DFT results

crystal & functional & result \\
\hline
ZnSe(110)/Sr3P4(110) heterojunction, coincidence cell 2 & r²SCAN+rVV10 with HSE06 band edges & valence offset (film less substrate) -1.21 eV; conduction offset (film less substrate) -0.365 eV \\
film of TiN(100) on AgAlSe2(101) & r²SCAN+rVV10 & shortest distance across 1.92 Å; interface dipole -1.88 eV \\